r2SCAN+SOC run on Au3AgIn3Sb2 (space group I-4m2), -3% biaxial strain in (110), no Poisson relaxation finished: average DOS within approximately ±0.2 eV of the Fermi level = 0.270 states/eV per atom
HSE06 run on Cd3HgS4 (space group Pm-3m) finished: average DOS within approximately ±0.2 eV of the Fermi level = 0.099 states/eV per atom